| crystal | space group | system | method | remark | result | experiment |
|---|---|---|---|---|---|---|
| MgAl3 | Pm-3m | - | r2SCAN | - | bulk modulus B 75 GPa | - |
| Bi14O36Se5 | C2 | - | r2SCAN | - | average electron effective mass 0.94 mₑ | - |
| Am3BrO4 | Cmcm | - | r2SCAN | - | volume 18.9 A^3/atom | - |
| TmCuGe | P63/mmc | - | r2SCAN | - | E_form -0.75 eV per atom | - |
| Ba2In3Pt4Sb | P-4m2 | - | r2SCAN | - | magnitude of e²qQ/h at the Sb site 147 MHz; max. NQR freq. (Sb) 44.0 MHz | - |
| VCoGa2 | P4/mmm | - | r2SCAN | - | real relative permittivity (n² − k²) at 633 nm -0.36; imaginary relative permittivity (2nk) at 633 nm 19 | - |
| rhodium(III) sulfide | Pbcn | - | HSE06 | - | calculated band-gap energy 1.15 eV | band gap = 0.8 eV (orthorhombic, thermal gap) |
| Ta2GaAl | Cmcm | - | r2SCAN | - | Drude plasma frequency 2.91 eV; root mean square (RMS) electron velocity on the Fermi surface 3.51 ×10⁵ m/s; ρλ 22.3 ×10⁻¹⁶ Ω m²; minimum plasma frequency 2.52 eV; ω_p,max 3.46 eV; ρλ along the most favorable axis 15.8 ×10⁻¹⁶ Ω m² | - |
| Be3Rb2S4 | Ibam | - | r2SCAN | - | energy spacing of the two uppermost valence bands 0.00 eV | - |
| SbTe3Ti3 | P63/m | 121Sb nuclear gamma resonance (NGR) spectrum | r2SCAN+rVV10 | - | Sb Mössbauer isomer shift with respect to InSb 1.08 mm/s; Mössbauer quadrupole coupling of antimony -1.26 mm/s; Sb-site V_zz 2.87 ×10²¹ V/m²; asymmetry parameter η of the Sb EFG tensor 0.27 | - |
| C2DyFe | Amm2 | - | r2SCAN | metallic, and in good metals electrons carry most of the heat | K/μ 1.59; longitudinal speed of sound 5.88 km/s; sound velocity v_T (shear mode) 3.44 km/s; Debye velocity 3.82 km/s; T_Debye 492 K; κ_ph,min 1.3 W/mK | - |
| Ge2Rh8Sn | Immm | - | r2SCAN | - | width of the photon-energy range with hyperbolic dispersion 0.00 eV; mean imaginary dielectric constant ε₂ due to interband transitions at wavelengths of 800 to 2500 nm 60 | - |
| potassium metaborate | R-3c | - | r2SCAN | - | K-site V_zz 0.27 ×10²¹ V/m²; asymmetry parameter η of the K EFG tensor 0.42; magnitude of e²qQ/h at the K site 0.393 MHz; max. NQR freq. (K) 0.202 MHz; B-site V_zz 2.44 ×10²¹ V/m²; asymmetry parameter η of the B EFG tensor 0.77 | - |
| AuInMgRh | P4mm | - | r2SCAN | - | spectral reflectance R(λ) at 450 nm 42 %; spectral reflectance R(λ) at 550 nm 53 %; spectral reflectance R(λ) at 633 nm 68 %; spectral reflectance R(λ) at 650 nm 69 % | - |
| Ba3Pd2Zn9 | Immm | - | r2SCAN | - | closest Zn–Zn contact distance 2.52 Å; shortest Pd–Zn bond length 2.60 Å; shortest Ba–Zn bond length 3.24 Å | - |
| Al12Pt7Sc2 | P-6 | - | r2SCAN | - | DOS at the Fermi level 0.33 per eV per atom | - |
| MnRh2Sr2 | Immm | - | r2SCAN | - | ⟨q_Bader⟩(Sr) 1.25 e; ⟨q_Bader⟩(Mn) 0.29 e; ⟨q_Bader⟩(Rh) -1.39 e | - |
| C15H12FN3O2 | P-1 | - | r2SCAN+rVV10 | - | number of 2p electrons per carbon atom in filled states 2.6; centroid of the occupied C 2p PDOS (E_VBM = 0) -5.19 eV; number of 1s electrons per hydrogen atom in filled states 0.6; centroid of the occupied H 1s PDOS (E_VBM = 0) -5.76 eV; number of 2p electrons per oxygen atom in filled states 4.4; centroid of the occupied O 2p PDOS (E_VBM = 0) -3.97 eV | - |
| BaN2O2Si2 | Pbcn | - | r2SCAN | - | magnitude of e²qQ/h at the N site 1.79 MHz; max. NQR freq. (N) 1.38 MHz | - |
| hexagonal FeInO3 | - | - | r2SCAN+U | - | m_h* (ab plane) 6.4 mₑ; c-axis hole effective mass 5.0 mₑ | - |
| KSrZnF6 | Imma | - | r2SCAN | - | energy above the convex hull 40 meV atom⁻¹; atomisation energy per atom 4.00 eV per atom; D_calc 3.57 g/cm^3 | - |
| C8H10CuN4O6 | P-1 | - | r2SCAN+rVV10 | - | effective density of states for holes at T = 300 K 4.9e+20 cm⁻³; VB1–VB2 splitting in the spin channel of the VBM 0.11 eV; depth of the opposite-spin valence-band top below the VBM 0.02 eV | - |
| AsGeTe | Pnna | - | r2SCAN+rVV10 | - | elastic stiffness constant C44 4.2 GPa; elastic stiffness constant C55 9.5 GPa; elastic stiffness constant C66 39.8 GPa | - |
| Pd2Sc7Te2 | Imm2 | - | r2SCAN | - | shortest Sc–Pd bond length 2.67 Å; shortest Sc–Te bond length 2.94 Å | - |